Calculated properties

Crystal; Space group; System; Method; Remark; Result
gaseous Zn(tBu); -; name: (tert-butyl)zinc; binary-encounter-Bethe (BEB) theory on Hartree-Fock orbitals with an ωB97M-V threshold; not checked against measurements; "total cross section for ionization by electron impact at 50 eV 13.6 Å²; total cross section for ionization by electron impact at 70 eV 14.2 Å²; total cross section for ionization by electron impact at 100 eV 13.8 Å²; total cross section for ionization by electron impact at 200 eV 11.0 Å²; total cross section for ionization by electron impact at 500 eV 6.70 Å²; total cross section for ionization by electron impact at 1000 eV 4.17 Å²"
Si28B6P4O75 model of BPSG with three B and two P for every 14 Si; -; reaction B-O + HCl → B-Cl + H-O of one molecule with one B-O bond, for one 1.37 Å B–O bond chosen for a low-energy transition state, attacked B bonded to 3 O, leaving O bonded to 1 B and 1 Si with a bond angle of 127°; r²SCAN+rVV10; the glass is a bond-switching model; zero-point energy correction to the pre-reaction complex energy (relative to the free gas and the empty glass) 0.06 eV
rock-salt magnesium oxide; -; vacancy–vacancy complex (V(O)–V(O)), charge +1, spin 1/2, about D2h symmetry, nucleus: O with 6 Mg at 2.09 to 2.13 Å, 2.09 Å from the atom with the most spin, mean of 2 alike; HSE06 hybrid DFT; -; "¹⁷O principal hyperfine coupling constant (smallest in magnitude) -9.30 MHz; oxygen-17 hyperfine interaction tensor eigenvalue with the middle absolute value -9.32 MHz; largest-magnitude principal value of the ¹⁷O hyperfine tensor -16.4 MHz; core-polarization contribution to the ¹⁷O isotropic hyperfine coupling constant 1.72 MHz"
molybdenum disilicide; I4/mmm; isolated [110] wire in vacuum, 1.65 nm in diameter,, 72 atoms per unit cell, composition Mo24Si48; RPBE on rescaled r²SCAN geometries; not checked against measurements; "energy per atom relative to the bulk crystal at 0 K 0.442 eV/atom; excess energy per unit nominal surface area at 0 K 2.14 J/m^2"
Al2O3/GaN(0001); -; "N atom (bonded to 4 Ga at 1.94 to 1.96 Å; 6.2 Å into the GaN from the interface at the N face (000-1) of GaN) in a stack"; HSE06 hybrid DFT; "one small model of the interface; the glass has partly ordered"; nitrogen partial atomic charge (IAO scheme, ground state) -0.85 e
Y adsorbed on free-standing single-layer h-BN; -; -; rev-vdW-DF2; such values missed their lab check; "(2+/+) double donor level above the valence band -1.16 eV; CTL (+2/+1) w.r.t. vacuum -7.14 eV; (+/0) donor level above the valence band 1.82 eV; CTL (+1/0) w.r.t. vacuum -4.16 eV"
a free-standing (100) film of 3 cation layers cut from tetragonal (P42/nmc) Hf0.5Zr0.5O2; -; indexed on a 3.6 × 3.6 × 5.2 Å cell, Hf and Zr in alternate planes, bare; PBEsol on r²SCAN+rVV10 geometries; "not checked against measurements; the film left that phase as it relaxed, and what it became depends on the search"; "slab energy in excess of the bulk crystal divided by the total area of both surfaces 1.404 J/m^2; relative energy with the bulk monoclinic (P21/c) phase set to zero 1190.0 meV per cation; absolute electrostatic potential energy difference between the vacuum regions on either side of the slab 0.09 eV"
pristine (0001) facet of β-phase Si3N4; -; In atom (bonded to 3 N of the surface) of reacted InMe3 (split into In (on N) and 3 × CH3 (on Si)), coverage = 0.67/nm2; HSE06 ΔSCF on r²SCAN+rVV10 geometries; "not checked against measurements; the surface is metastable, as it has a lower form; other products may be lower"; In 3d5/2 core-level shift vs. In bonded to 3 C in gas-phase TMIn 0.62 eV
copper; Fm-3m; decohesion at a (111) layer of antimony atoms substituting for copper, Sb coverage 4.52 atoms nm⁻² or 1 per 4 primitive 1×1 cells, no net cell charge, cleavage through a 2.06 Å interlayer gap; RPBE on rescaled r²SCAN geometries; not checked against measurements; relaxed work of separation W_sep (both surfaces combined) 1.119 J/m^2
CoCp(CO)2 adsorbed on Si-terminated CoSi2(111); -; -; r²SCAN+rVV10//rev-vdW-DF2; the same calculation in rev-vdW-DF2 missed its lab check; "adsorption energy E_ads (negative = bound) -1.62 eV; formation energy ΔE_f with respect to solid cobalt and gaseous CH4, H2O and H2 9.60 eV"
clean (100) surface of TiN; -; "reaction [C2H2N3]* + Ru(EtCp)2 → EtCp* + [C2H2N3]Ru(EtCp)* (Ru(EtCp)2 = bis(ethylcyclopentadienyl)ruthenium) at a full inhibitor layer of 1,2,4-triazole (bound by triazole → C2H2N3* + ½ H2; 5.6 per nm²), less one molecule per cell,, in-plane cell area 1.78 nm², pressure of the gas 10 Pa"; transition-state theory on optB88-vdW//r²SCAN+rVV10; "not checked against measurements; a lower path may exist; from a constrained structure, not a true saddle; with estimated vibrations"; "Arrhenius activation energy for reaction from the adsorbed state (250 °C) 5.66 eV; decadic logarithm of the rate coefficient in s⁻¹ for reaction out of the adsorbed state at 250 °C -41.1; log10 of the reactive sticking coefficient at 250 °C -49.2"
RP-phase Ba3Ti2O7; -; (001) film at 0% biaxial strain, space group Fmm2, the ideal Ruddlesden-Popper cell's axes a ≤ b; DFT (PBEsol); the same calculation in PBEsol on the r2SCAN+rVV10 structure missed its lab check; "optical relative permittivity parallel to a 5.53; high-frequency dielectric constant along b 5.53; high-frequency dielectric constant along c 5.42"